First-principles data

KRuO$_3$ (No. 166) by r²SCAN -> lattice constant a 5.371 Å, lattice constant c 17.09 Å, density 4.392 g/cm³, mean distance to the nearest neighbour 2.122 Å, mean distance from Ru to its 6 nearest neighbours 1.945 Å
Sc3Pd2Ag (P4/mmm) by PBEsol+DMFT -> largest lasting moment of a d shell in the paramagnet 0.011 μB, largest instantaneous moment of a d shell 0.737 μB, mass enhancement of the quasiparticles 1.004